Crystal & Symmetry & Functional & max. thickness-shear k² [%] & max. e31,f (clamped film) [C/m2] & Highest figure of merit for piezoelectric energy harvesting [GPa] \\
\hline
Zn$_{5}$SeS$_{4}$ & #156 & r²SCAN & 0.5 & 0.17 & 0.35 \\
MgGa2Te4 & I-42m & r²SCAN+rVV10 and r²SCAN & 0.6 & 0.14 & 0.23 \\
IrAsTe & #198 & r²SCAN & 0.1 & 0.17 & 0.16 \\
MoZnMg$_{2}$N$_{4}$ & #121 & r²SCAN & 1.7 & 0.40 & 1.5 \\
SnZnBaF$_{6}$ & #143 & r²SCAN & 12.9 & 1.99 & 9.0 \\
RbB$_{3}$O$_{5}$ & #19 & r²SCAN & 3.1 & 0.33 & 2.5 \\
Cu2CdSiS4 & I-42m & r²SCAN & 2.7 & 0.32 & 1.2 \\
Cr3B7O13Cl & F-43c & r²SCAN+U and HSE06 & 8.9 & 1.27 & 12.4 \\
ZnHgTe$_{2}$ & #26 & r²SCAN+rVV10 and r²SCAN & 0.2 & 0.14 & 0.15 \\
AlAgSiSe$_{4}$ & #82 & r²SCAN+rVV10 and r²SCAN & 1.7 & 0.20 & 0.55 \\
Ga$_{4}$HgAs$_{4}$S & #160 & r²SCAN & 0.3 & 0.13 & 0.1 \\
GaMoO4 & I41md & r²SCAN+U and HSE06 & 2.2 & 0.84 & 2.9 \\
GeAsP & #4 & r²SCAN+rVV10 and r²SCAN & 0.7 & 0.20 & 0.32 \\
cristobalite-type BAsO$_{4}$ & #82 & r²SCAN & 4.7 & 0.59 & 6.5 \\
Au$_{2}$O$_{7}$Se$_{2}$ & #32 & r²SCAN+rVV10 and r²SCAN & 4.6 & 0.29 & 2.0 \\
Mg3BiSb & P3m1 & r²SCAN+rVV10 and r²SCAN & 0.5 & 0.20 & 0.16 \\
HfNiGe & F-43m & r²SCAN & 1.5 & 0.56 & 1.6 \\
LaP$_{2}$ & #9 & r²SCAN & 0.3 & 0.26 & 0.33 \\
ZnHgS$_{2}$ & #122 & r²SCAN & 3.8 & 0.46 & 1.6 \\
Zn$_{3}$MgS$_{4}$ & #121 & r²SCAN & 1.1 & 0.19 & 0.49 \\
half-Heusler PtScSb & - & r²SCAN & 0.1 & 0.11 & 0.1 \\
TbCsSiS$_{4}$ & #19 & r²SCAN+rVV10 and r²SCAN & 0.0 & 0.04 & 0.02 \\
Cu$_{3}$O$_{6}$As & #36 & r²SCAN and HSE06 & 0.1 & 0.46 & 2.0 \\
Sr$_{3}$Ba$_{3}$As$_{4}$P$_{2}$ & #189 & r²SCAN+rVV10 and r²SCAN & 1.2 & 0.21 & 0.5 \\